Computed values

PBEsol ΔSCF on r2SCAN+rVV10 geometries predicts that a Cl atom (in Cl3Si; bonded to Si) of the adsorbed product of the step SiCl4 → SiCl3* + Cl* on Ru(0001) (clean surface) (adsorption density 0.99 nm⁻²) (remark: not checked against measurements; the product may have lower forms) has a Cl 2p3/2 binding energy shift relative to Cl bonded to Si in gas-phase SiCl4 (work function of the adsorbate-free surface added) of -2.42 eV.
HSE06 ΔSCF on r2SCAN+rVV10 geometries gives a Cl atom (in BCl2; bonded to B) of reacted BCl3 (split into BCl2 (on Ga and O) and Cl (on Ga)) on clean β-Ga2O3(010) surface (adsorption density 0.73 nm⁻²) (remark: not checked against measurements; the surface is metastable, as it has a lower form; other products may be lower) a Cl 2p3/2 core-electron binding energy shift (ΔCEBE) relative to Cl bound to B in an isolated BCl3 molecule of -1.60 eV.
r2SCAN ΔSCF on r2SCAN+rVV10 geometries predicts that a Cl atom (bonded to 3 Zn of the surface) of reacted TiCl4 (split into Cl3Ti (on F, O and Zn) and Cl (on Zn)) on fluorinated ZnO(10-10) (wurtzite) with F at 11.9 per nm² (adsorption density 0.75 nm⁻²) (remark: not checked against measurements; the surface is metastable, as it has a lower form; other products may be lower) has a Cl 2p3/2 core-electron binding energy shift (ΔCEBE) relative to Cl bound to Ti in an isolated TiCl4 molecule of -0.02 eV, an initial-state component of the Cl 2p3/2 binding energy shift with respect to Cl bound to Ti in gaseous TiCl4 of 1.17 eV and a final-state effect on the Cl 2p3/2 core-electron binding energy shift from Cl bonded to Ti in gaseous TiCl4 of -1.19 eV.
HSE06 ΔSCF on r2SCAN+rVV10 geometries predicts that a Cl atom (bonded to Hf of the surface) of reacted NbCl5 (split into Cl4Nb (on Hf and O) and Cl (on Hf)) on bare monoclinic HfO2(-111) (coverage 0.76 per nm²) (remark: not checked against measurements; other products may be lower) has a Cl 2p3/2 core-electron binding-energy shift relative to molecular NbCl5 in the gas phase, Cl bound to Nb, mean over 5 atoms of -3.24 eV.